ωB97M-V//r2SCAN+rVV10 predicts that the reaction O-[C5H15N2Si]* + Hf(NMe2)4 → O-Hf(NMe2)3* + [C5H15N2Si]NMe2 (Hf(NMe2)4 = tetrakis(dimethylamido)hafnium) at a full inhibitor layer of tris(dimethylamino)(methyl)silane (bound by SiMe(NMe2)3 + H* → SiC5H15N2* + C2H7N; 1.4 per nm²) on a-SiO₂ with a surface OH coverage of 4.1 per nm² (slab cell with a surface area of 1.45 nm²) (remark: not checked against measurements; from a constrained structure, not a true saddle; one patch of a glass that a learned potential made; the slab has a lower form; the true top may be higher) has a transition-state energy relative to the separated reactants of 0.32 eV and an E_TS − E_IS, with the adsorbed state as initial state (IS) of 1.36 eV.
rev-vdW-DF2//r2SCAN+rVV10 predicts that the reaction C5HF6O2* + H2 → Hhfac + H* at a full inhibitor layer of hexafluoroacetylacetone (enol) (bound by Hhfac → C5HO2F6* + ½ H2; 2.5 per nm²) on bare Ru(0001) (1.57 nm² cell) (remark: r2SCAN+rVV10 missed its lab check on layers' densities and losses) has a transition-state energy relative to the separated reactants of 0.25 eV, an energy of the adsorbed products relative to the separated reactants of -0.53 eV, a reaction energy including product desorption, relative to the separated reactants of 1.10 eV and an energy required to desorb the gaseous product of 1.63 eV.
optB88-vdW//r2SCAN+rVV10 predicts that the reaction [C2H3O2]* + Mo(PhEt)2 → [C2H3O2]Mo(PhEt)* + PhEt (Mo(PhEt)2 = bis(ethylbenzene)molybdenum) at a full inhibitor layer of acetic acid (bound by AcOH + NH2* → C2H3O2* + NH3; 4.3 per nm²) on amorphous Si₃N₄, surface groups: 4.3 NH₂/nm² + 4.3 NH/nm² (slab cell with a surface area of 1.16 nm²) (remark: not checked against measurements; from a constrained structure, not a true saddle; its edge-sharing tetrahedra may be unusually reactive; one patch of a glass that a learned potential made; the slab has a lower form; the top may be a constrained point on the way into the layer) has a transition-state energy relative to the separated reactants of 1.11 eV.
optB88-vdW//r2SCAN+rVV10 gives the reaction Hf(NMe2)4 → C8H23HfN4* + H* (by C-H scission; Hf(NMe2)4 = tetrakis(dimethylamido)hafnium) at a full inhibitor layer of butanal (bound by butanal → C4H7O* + ½ H2; 4.0 per nm²), less one molecule per cell, on bare tungsten(110) (slab cell with a surface area of 1.48 nm²) (remark: not checked against measurements) a transition-state energy relative to the separated reactants of -0.38 eV, an E_TS − E_IS, with the adsorbed state as initial state (IS) of 0.92 eV, a change in transition-state energy on inhibition, inhibited minus uninhibited, most favourable site on each surface of 2.54 eV and an energy of the adsorbed products relative to the separated reactants of -1.24 eV.